Simulation summary

formula  system  functional  remark  transition-state energy referenced to the reactants at infinite separation [eV]
a-SiO2 with a surface OH coverage of 4.1 per nm²  reaction O-H* + Hf(NMe2)4 → O-Hf(NMe2)3* + HNMe2 (Hf(NMe2)4 = tetrakis(dimethylamido)hafnium) at a full inhibitor layer of 1,2,4-triazole (bound by triazole + OH* → C2H2N3* + H2O; 3.4 per nm²), less one molecule per cell,, simulation cell cross-section 1.45 nm²  HSE06-D3(BJ)//r2SCAN+rVV10  not checked against measurements; from a constrained structure, not a true saddle; one patch of a glass that a learned potential made; the slab has a lower form  -1.34